We ran r2SCAN on the (110) surface of Cu6CdFe2Sn3S12 (I-4) (remark: may be polar) and found that its surface formation energy is 0.48 J/m².
We ran r2SCAN+rVV10, from the Fermi surface on tetragonal Mg4Hg3Ga (P4/mmm, tetragonal) and found that its mean plasma frequency is 9.17 eV.
When rhombohedral LuZnGaO4 (R3m, rhombohedral) is calculated with HSE06, on the structure from r2SCANh, the HSE06 electronic dielectric constant is 3.65.
We ran r2SCAN on orthorhombic MgCd2Se3 (Cmc21, orthorhombic) and found that its bulk modulus K is 51 GPa.
We ran HSE06+D3 on orthorhombic bismuth selenochloride (BiSeCl) (Pnma, orthorhombic) and found that its E_form is -0.76 eV atom⁻¹.
When CuZn2V2O8 (P-1) is calculated with r2SCAN+U, the MFP above which phonons contribute half of κ_L at 300 K from the Boltzmann transport equation with r²SCAN+U is 36.9 nm and the relative weight of four-phonon processes in the scattering of heat-conducting phonons at 300 K (r2SCAN+U Boltzmann transport) is 9.0 %.
When monoclinic AsS2 (C2/m, monoclinic) is calculated with r2SCAN+rVV10, the mass per unit volume is 3.58 g/cc, the decomposition energy ΔE_d (compound minus competing phases) is 59 meV atom⁻¹ and the cohesive energy of the solid is 3.16 eV atom⁻¹.
When double perovskite Ba2LuSbO6 is calculated with r2SCAN, the V/N is 14.7 Å³/atom.